Simulation summary

When the bond scission of adsorbed CH3N(CH2)CH3 that gives CH3N(CH2)CH2* and H* on platinum (111) is calculated with harmonic transition-state theory on RPBE//rev-vdW-DF2, the lg(k_fwd/s⁻¹) at 200 °C is 9.7, the lg(k_fwd/s⁻¹) at 300 °C is 10.6, the lg(k_fwd/s⁻¹) at 400 °C is 11.2 and the log₁₀(k_−1/s⁻¹), reverse step, per site with θ = 1 for each reacting adsorbate, T = 300 °C is 9.9.